Calculated properties

CsY2Ag3S5 (Cmcm)
functional: r2SCAN + spin-orbit coupling
VB spin splitting: 0.00 meV
valence-band spin-splitting constant: 0.00 eV Å
conduction-band spin splitting Δc: 0.00 meV
spin-splitting coefficient α for conduction electrons: 0.00 eV Å

C10H13ClN4O5S2 (P-1)
functional: r2SCAN + spin-orbit coupling
VB spin splitting: 0.00 meV
valence-band spin-splitting constant: 0.00 eV Å
conduction-band spin splitting Δc: 0.00 meV
spin-splitting coefficient α for conduction electrons: 0.00 eV Å

Cs4SrF6 (R-3c)
functional: r2SCAN + spin-orbit coupling
VB spin splitting: 0.00 meV
valence-band spin-splitting constant: 0.00 eV Å
conduction-band spin splitting Δc: 0.00 meV
spin-splitting coefficient α for conduction electrons: 0.00 eV Å

K2Ag2GeSe4 (Fddd)
functional: r2SCAN + spin-orbit coupling
VB spin splitting: 0.00 meV
valence-band spin-splitting constant: 0.00 eV Å
conduction-band spin splitting Δc: 0.00 meV
spin-splitting coefficient α for conduction electrons: 0.00 eV Å

Pb2OClF (Cmme)
functional: r2SCAN + spin-orbit coupling
VB spin splitting: 0.00 meV
valence-band spin-splitting constant: 0.00 eV Å
conduction-band spin splitting Δc: 0.00 meV
spin-splitting coefficient α for conduction electrons: 0.00 eV Å

Cs2PaOI5 (I4mm)
functional: r2SCAN + spin-orbit coupling
VB spin splitting: 0.00 meV
valence-band spin-splitting constant: 0.09 eV Å
conduction-band spin splitting Δc: 10 meV
spin-splitting coefficient α for conduction electrons: 0.06 eV Å

Li5AtCl4 (P3m1)
functional: r2SCAN + spin-orbit coupling
VB spin splitting: 0.00 meV
conduction-band spin splitting Δc: 2 meV
spin-splitting coefficient α for conduction electrons: 0.13 eV Å

C3H6ClN3O4 (Cmc2_1)
functional: r2SCAN + spin-orbit coupling
VB spin splitting: 0.00 meV
conduction-band spin splitting Δc: 0.00 meV

C10H20Cl2N2O2Si2 (P2_1/c)
functional: r2SCAN + spin-orbit coupling
VB spin splitting: 0.00 meV
valence-band spin-splitting constant: 0.00 eV Å
conduction-band spin splitting Δc: 0.00 meV
spin-splitting coefficient α for conduction electrons: 0.00 eV Å

CoTiTaO6 (P4_2nm)
functional: r2SCAN + spin-orbit coupling
VB spin splitting: 0.00 meV
conduction-band spin splitting Δc: 0.00 meV

C15H9BrMnN3O3 (P-1)
functional: r2SCAN + spin-orbit coupling
VB spin splitting: 0.00 meV
valence-band spin-splitting constant: 0.00 eV Å
conduction-band spin splitting Δc: 0.00 meV
spin-splitting coefficient α for conduction electrons: 0.00 eV Å

CsRbAuI (R3m)
functional: r2SCAN + spin-orbit coupling
VB spin splitting: 44 meV
conduction-band spin splitting Δc: 0.00 meV

Ba3Al2As4 (C2/c)
functional: r2SCAN + spin-orbit coupling
VB spin splitting: 0.00 meV
valence-band spin-splitting constant: 0.00 eV Å
conduction-band spin splitting Δc: 0.00 meV
spin-splitting coefficient α for conduction electrons: 0.00 eV Å

CsCaRhF6 (Imma)
functional: r2SCAN + spin-orbit coupling
VB spin splitting: 0.00 meV
valence-band spin-splitting constant: 0.00 eV Å
conduction-band spin splitting Δc: 0.00 meV
spin-splitting coefficient α for conduction electrons: 0.00 eV Å

BaScBS4 (P2_1/m)
functional: r2SCAN + spin-orbit coupling
VB spin splitting: 0.00 meV
valence-band spin-splitting constant: 0.00 eV Å
conduction-band spin splitting Δc: 0.00 meV
spin-splitting coefficient α for conduction electrons: 0.00 eV Å

K5CuSb2 (R-3m)
functional: r2SCAN + spin-orbit coupling
VB spin splitting: 0.00 meV
valence-band spin-splitting constant: 0.00 eV Å
conduction-band spin splitting Δc: 0.00 meV
spin-splitting coefficient α for conduction electrons: 0.00 eV Å

Al2Sn(BO3)2F2 (I4_1/amd)
functional: r2SCAN + spin-orbit coupling
VB spin splitting: 0.00 meV
valence-band spin-splitting constant: 0.00 eV Å
conduction-band spin splitting Δc: 0.00 meV
spin-splitting coefficient α for conduction electrons: 0.00 eV Å

Na2C2O4N8·3H2O (C2)
functional: r2SCAN + spin-orbit coupling
VB spin splitting: 0.00 meV
conduction-band spin splitting Δc: 0.00 meV

K3AlAs2 (P-1)
functional: r2SCAN + spin-orbit coupling
VB spin splitting: 0.00 meV
valence-band spin-splitting constant: 0.00 eV Å
conduction-band spin splitting Δc: 0.00 meV
spin-splitting coefficient α for conduction electrons: 0.00 eV Å

BaSr3P2Br2 (Cm)
functional: r2SCAN + spin-orbit coupling
VB spin splitting: 0.00 meV
conduction-band spin splitting Δc: 0.00 meV

Cs2TlBiF6 (Fm-3m)
functional: r2SCAN + spin-orbit coupling
VB spin splitting: 0.00 meV
valence-band spin-splitting constant: 0.00 eV Å
conduction-band spin splitting Δc: 0.00 meV
spin-splitting coefficient α for conduction electrons: 0.00 eV Å

CsSrP (P4/nmm)
functional: r2SCAN + spin-orbit coupling
VB spin splitting: 0.00 meV
valence-band spin-splitting constant: 0.00 eV Å
conduction-band spin splitting Δc: 0.00 meV
spin-splitting coefficient α for conduction electrons: 0.00 eV Å

RbPtPaS3 (Cmcm)
functional: r2SCAN + spin-orbit coupling
VB spin splitting: 0.00 meV
valence-band spin-splitting constant: 0.00 eV Å
conduction-band spin splitting Δc: 0.00 meV
spin-splitting coefficient α for conduction electrons: 0.00 eV Å

Li3Y2AlS6 (C2/m)
functional: r2SCAN + spin-orbit coupling
VB spin splitting: 0.00 meV
valence-band spin-splitting constant: 0.00 eV Å
conduction-band spin splitting Δc: 0.00 meV
spin-splitting coefficient α for conduction electrons: 0.00 eV Å